DFT results

Calculations on CsCl-type RuSc (+3% uniaxial strain along [110], other dimensions held) with PBEsol yield a lowest optical phonon at the zone centre (negative if imaginary) of 203.8 cm⁻¹.
With PET-OMAD-S (machine-learned potential), we obtain for AlSc₂N₃ (Immm) (+6.75% shear strain between [001] and [100]) a lowest optical phonon at the zone centre (negative if imaginary) of 110.7 cm⁻¹.
With EAM (force field), we obtain for hcp elemental ruthenium (at 2 GPa) a lowest optical phonon at the zone centre (negative if imaginary) of 154.8 cm⁻¹.
Calculations on Al₇P₄As₃ (R3m) with PET-OMat-S (machine-learned potential) yield a lowest optical phonon at the zone centre (negative if imaginary) of 46.00 cm⁻¹.
Calculations on AlMg (R3̄m) with MEAM (force field) yield a lowest optical phonon at the zone centre (negative if imaginary) of 160.2 cm⁻¹.
Calculations on LiInO (P4/mmm) (+1.5% biaxial strain in the (001) plane, other dimensions held) with PBEsol yield a lowest optical phonon at the zone centre (negative if imaginary) of 73.86 cm⁻¹.
Calculations on rock-salt strontium monoxide (+1% uniaxial strain along [001]) with PBEsol yield a lowest optical phonon at the zone centre (negative if imaginary) of 181.1 cm⁻¹ and a mean electronic relative permittivity of 3.883. Experiment gives unstrained SrO (Fm-3m) an electronic permittivity of 3.31 (square of refractive index, labelled sodium D line).
With MACE-MPA-0 (machine-learned potential), we obtain for CuCo4Ni3 (P-4m2) a lowest optical phonon at the zone centre (negative if imaginary) of 144.4 cm⁻¹.
With SevenNet-0 (machine-learned potential), we obtain for a freestanding sheet of Bi₂S₃ (bismuth sulphide) (+1.2% biaxial strain in its plane) a lowest optical phonon at the zone centre (negative if imaginary) of 28.83 cm⁻¹.
With PBEsol, we obtain for wurtzite gallium monoarsenide (P6₃mc) (+1.5% uniaxial strain along [0001]) a lowest optical phonon at the zone centre (negative if imaginary) of 55.27 cm⁻¹.
With PBEsol, we obtain for Ge₃Si (P4̄m2) (-1% biaxial strain in the (100) plane) a lowest optical phonon at the zone centre (negative if imaginary) of 77.03 cm⁻¹.
With LDA, we obtain for SnGeS₂ (P4/nmm) a lowest optical phonon at the zone centre (negative if imaginary) of 28.67 cm⁻¹.
With PET-OMat-S (machine-learned potential), we obtain for Ga₂FeGd (Cmmm) a lowest optical phonon at the zone centre (negative if imaginary) of 57.28 cm⁻¹.
With PET-MAD-S 1.6 (machine-learned potential), we obtain for MoIrO₅ (Pmma) a lowest optical phonon at the zone centre (negative if imaginary) of 69.58 cm⁻¹.
With PBE, we obtain for Ba2SrO3 (P-3m1) (at 1 GPa) a lowest optical phonon at the zone centre (negative if imaginary) of 57.99 cm⁻¹ and a mean electronic relative permittivity of 4.159.
With GFN1-xTB (tight binding), we obtain for Ge₇Si (P3m1) (-2.25% uniaxial strain along [11-20]) a lowest optical phonon at the zone centre (negative if imaginary) of 40.99 cm⁻¹.
Calculations on calcite-type magnesium carbonate (+3% biaxial strain in the (0001) plane, other dimensions held) with PET-MAD-S 1.6 (machine-learned potential) yield a lowest optical phonon at the zone centre (negative if imaginary) of 190.9 cm⁻¹.
With GFN1-xTB (tight binding), we obtain for In3PAs2 (I-4m2) (+1.5% biaxial strain in the (001) plane) a lowest optical phonon at the zone centre (negative if imaginary) of 27.28 cm⁻¹.
With LDA, we obtain for cubic disilver oxide (-0.8% biaxial strain in the (001) plane) a lowest optical phonon at the zone centre (negative if imaginary) of 30.93 cm⁻¹.
Calculations on In2GaP3 (Imm2) (-2.4% uniaxial strain along [001], other dimensions held) with PBEsol yield a lowest optical phonon at the zone centre (negative if imaginary) of 66.27 cm⁻¹.
Calculations on NiAs-type PtSb (+2% biaxial strain in the (11-20) plane, other dimensions held) with PBE yield a lowest optical phonon at the zone centre (negative if imaginary) of 41.26 cm⁻¹.
Calculations on Au₃Sb₄Sn₂ (P3̄m1) with PBEsol yield a lowest optical phonon at the zone centre (negative if imaginary) of 30.73 cm⁻¹.
Calculations on HfMg₄N₄ (P4̄3m) with PET-MAD-S 1.6 (machine-learned potential) yield a lowest optical phonon at the zone centre (negative if imaginary) of 208.1 cm⁻¹.
With r²SCAN, we obtain for Ir₂TiZn (Fm3̄m) a lowest optical phonon at the zone centre (negative if imaginary) of 170.2 cm⁻¹.